First-principles data

formula & space group & system & method & computed energy band gap [eV] \\
\hline
Cr2TeO6 & - & (001) film, about 9 Å thick & HSE12s & 2.97 \\
Se3V2 (010) surface & P21/m & 8.2 Å thick film & PBEsol & 0.00 \\